DFT results

B2GP-PLYP-D3(BJ)//ωB97X-D3(BJ) run on gaseous Nb(NtBu)F2, name: (tert-butylimido)difluoroniobium (remark: not checked against measurements) finished: vertical ionization energy = 7.94 eV, adiabatic ionisation energy = 7.51 eV, vertical electron affinity EA_v = 1.11 eV, adiabatic electron affinity = 1.21 eV, E(neutral) − E(anion) at the anion's equilibrium geometry = 1.25 eV
ωB97M-V//ωB97X-D3(BJ) run on gaseous BMe2(OMe), name: methoxydimethylborane (remark: not checked against measurements) finished: vertical ionization energy = 10.40 eV, adiabatic ionisation energy = 9.58 eV
PBE0-D3(BJ)//ωB97X-D3(BJ) run on gaseous NHCl2, name: dichloroamine finished: vertical ionization energy = 10.19 eV
ωB97M-V//ωB97X-D3(BJ) run on gaseous NbCl4, name: niobium tetrachloride (remark: not checked against measurements) finished: vertical ionization energy = 8.18 eV, adiabatic ionisation energy = 7.92 eV, vertical electron affinity EA_v = 2.21 eV, adiabatic electron affinity = 2.69 eV, E(neutral) − E(anion) at the anion's equilibrium geometry = 3.04 eV
PBE0-D3(BJ)//ωB97X-D3(BJ) run on gaseous Rh(O2CH), name: (formato)rhodium (remark: not checked against measurements) finished: vertical ionization energy = 8.73 eV, adiabatic ionisation energy = 8.34 eV, vertical electron affinity EA_v = 0.97 eV
PBE0-D3(BJ)//ωB97X-D3(BJ) run on gaseous Fe(iPr-amd), name: (N,N'-diisopropylacetamidinato)iron (remark: not checked against measurements; a ground state's spin is unsure) finished: vertical ionization energy = 5.97 eV, adiabatic ionisation energy = 5.67 eV, vertical electron affinity EA_v = 0.25 eV, adiabatic electron affinity = 0.38 eV
B2GP-PLYP-D3(BJ)//ωB97X-D3(BJ) run on gaseous ScCl2(SH), name: dichloro(sulfanyl)scandium (remark: not checked against measurements) finished: vertical ionization energy = 10.21 eV, adiabatic ionisation energy = 9.59 eV, vertical electron affinity EA_v = 1.38 eV, adiabatic electron affinity = 1.63 eV, E(neutral) − E(anion) at the anion's equilibrium geometry = 1.86 eV
PBE0-D3(BJ)//ωB97X-D3(BJ) run on gaseous MePO3H2, name: methylphosphonic acid finished: vertical ionization energy = 10.83 eV
r2SCAN-D4//ωB97X-D3(BJ) run on gaseous NbI, name: niobium monoiodide (remark: not checked against measurements) finished: vertical ionization energy = 7.11 eV, adiabatic ionisation energy = 7.10 eV
r2SCAN-D4//ωB97X-D3(BJ) run on gaseous Bi(vinyl), name: vinylbismuth (remark: not checked against measurements) finished: vertical ionization energy = 7.55 eV, adiabatic ionisation energy = 7.56 eV, vertical electron affinity EA_v = 1.09 eV, adiabatic electron affinity = 1.16 eV, E(neutral) − E(anion) at the anion's equilibrium geometry = 1.15 eV
ωB97M-V//ωB97X-D3(BJ) run on gaseous CaCl2, name: calcium dichloride (remark: not checked against measurements) finished: vertical ionization energy = 10.86 eV, adiabatic ionisation energy = 9.72 eV, vertical electron affinity EA_v = 0.70 eV, adiabatic electron affinity = 0.92 eV, E(neutral) − E(anion) at the anion's equilibrium geometry = 1.16 eV
CCSD(T)//ωB97X-D3(BJ) run on gaseous Zn(allyl)Me, name: (allyl)(methyl)zinc (remark: not checked against measurements) finished: vertical ionization energy = 8.46 eV, adiabatic ionisation energy = 7.93 eV